Computed values

Calculations on the (101̄0) face of Al₆(BO₃)₅F₃ (P6₃/m) (top layer a half layer of F, then 2 O, from the bulk band edges) with r2SCAN meta-GGA yield an E_vac − E_CBM of 1.89 eV.